Simulation summary

Experimentally, unstrained SrZrO3 (Pnma) has a static permittivity of 30 (ceramic, at 7 GHz). We ran DFT-r2SCAN on strontium zirconate [#62] (sheared by +2.25% between the [010] and [100] axes) and found that its low-frequency dielectric constant is 35.8.
We ran DFT-PBEsol on Au<sub>2</sub>RbCs<sub>3</sub>P<sub>2</sub> [#6] (remark: doubtful) and found that its low-frequency dielectric constant is 15.3.
When IrPS [Pmn21] is calculated with DFT-PBEsol, the low-frequency dielectric constant is 17.4.
When MgBa<sub>2</sub>SeO<sub>6</sub> [#225] is calculated with DFT-PBEsol (remark: doubtful), the low-frequency dielectric constant is 16.7.